Simulation summary

[hybrid DFT (HSE06)] (110)-oriented SnCdCu2Te3Se surface in Cm, top layer half a layer of Cd, then Te, from the bulk band edges: valence band maximum below the vacuum level = 5.20 eV
[hybrid DFT (HSE06)] Mg2Cd2Te3Se in C2, (100) surface, ending in Mg (out of MgCd) over TeSe, MgCd and 2 Te, from the bulk band edges: valence band maximum below the vacuum level = 7.15 eV
[DFT (r2SCAN)] (001)-oriented calcium thiogallate surface in Fddd, top layer half a layer of Ca, then S, Ga2S2, S and Ca, from the bulk band edges: valence band maximum below the vacuum level = 5.10 eV
[hybrid DFT (HSE06)] (20-1)-oriented Ga2Cu2SeS3 surface in C2, top layer Cu, then S, from the bulk band edges: valence band maximum below the vacuum level = 5.79 eV
[hybrid DFT (HSE06)] (001)-oriented Ba2OTe surface in P4/nmm, top layer Ba, then Te, from the bulk band edges: valence band maximum below the vacuum level = 4.43 eV
[hybrid DFT (HSE06)] Sr2CuF6 in Cmce, (001) surface, ending in half a plane of F over 2 F and Sr2Cu, from the bulk band edges: valence band maximum below the vacuum level = 8.69 eV
[hybrid DFT (HSE06)] (001)-oriented Mg5Se4S surface in Immm, top layer half a layer of MgSe, then MgSe, from the bulk band edges: valence band maximum below the vacuum level = 5.62 eV
[DFT (r2SCAN)] (010)-oriented β-magnesium molybdate surface, top layer 2 O (out of 6 O), then Mg, half a layer of Mo, 4 O (out of 6 O) and Mg2Mo2O4, from the bulk band edges: valence band maximum below the vacuum level = 7.34 eV